Simulation summary

Calculations on Hf2Ag2N [P-3m1, no. 164] with r²SCAN yield a volumetric mass density of 11.77 g/cm3, an energy above the convex hull of competing phases of 125 meV per atom, a cohesive energy (E_coh) of 5.35 eV atom⁻¹ and a density of states at the Fermi energy of 0.82 per eV per atom.

With r²SCAN, we obtain for LiZr3Pd2N [P4/mmm, no. 123] a volumetric mass density of 7.53 g/cm3, an energy above the convex hull of competing phases of 41 meV per atom, a cohesive energy (E_coh) of 5.44 eV atom⁻¹ and a density of states at the Fermi energy of 0.41 per eV per atom.